DFT results

Compound & Symmetry & Functional & Remark & ω$_{max}$(Γ) [cm^-1] \\
\hline
orthorhombic NbMoN$_{2}$ & Pmm2 & SevenNet-0 (machine-learned potential) & without LO-TO splitting & 507 \\